Calculated properties

Compound	Symmetry	Method	Result
RbCuIrBr6 (rubidium copper iridium bromide)	C2	r2SCAN+rVV10	effective electron mass at 5° to the a* axis 5.8 m_0; electron m* at 5° relative to the c axis 12 m_0; conduction-band effective mass along b 18 m_0
CdGeO3 perovskite	Pnma	r2SCAN meta-GGA	conduction-band effective mass along b 0.23 m_0; electron effective mass along the a axis 0.23 m_0; electron effective mass along c 0.24 m_0
RbCrSnO4	Pm	r2SCAN+U	electron effective mass in a direction tilted 2 degrees from the a axis 0.42 m_0; conduction-band effective mass along b 0.43 m_0; electron effective mass along a direction 2° from the reciprocal axis c* 0.71 m_0
Ca5CoO6 (calcium cobalt oxide)	C2/m	r2SCAN+U	electron effective mass along the a axis 3.5 m_0; electron effective mass perpendicular to the ab plane 5.0 m_0; conduction-band effective mass along b 9.0 m_0
SrAg2SnF8 (strontium silver tin fluoride)	P2/m	r2SCAN meta-GGA	electron effective mass along a direction 5° from the reciprocal axis c* 0.52 m_0; conduction-band effective mass along b 0.57 m_0; electron effective mass in a direction tilted 5 degrees from the a axis 0.61 m_0
ZnAuO2 (zinc gold oxide)	P-1	r2SCAN meta-GGA	electron effective mass along a direction 3° from the reciprocal axis c* 0.25 m_0; electron effective mass at 3° from [1−10] 0.43 m_0; electron effective mass at 20° from [110] 1.9 m_0
AgPbSbS3	P21/c	r2SCAN meta-GGA	electron effective mass in a direction tilted 18 degrees from the a axis 0.48 m_0; conduction-band effective mass along b 0.55 m_0; electron effective mass along a direction 18° from the reciprocal axis c* 1.7 m_0
Cs2NpO4	I4/mmm	r2SCAN meta-GGA	effective mass of conduction electrons within the a–b plane 1.5 m_0
Ba2Cu3ScO6 (barium copper scandium oxide)	P4/mmm	r2SCAN meta-GGA	effective mass of conduction electrons within the a–b plane 0.71 m_0; electron effective mass along c 36 m_0
Sr4Fe3IrO12 (strontium iron iridium oxide)	P4/m	r2SCAN+U	effective mass of conduction electrons within the a–b plane 2.1 m_0; electron effective mass along c 0.43 m_0
Y2ScN3	Immm	r2SCAN meta-GGA	conduction-band effective mass along b 0.23 m_0; electron effective mass along the a axis 0.24 m_0; electron effective mass along c 0.25 m_0
C26H34Br2N2	P-1	r2SCAN+rVV10	electron effective mass at 15° from [10−1] 1.6 m_0; electron effective mass at 15° from [101] 5.7 m_0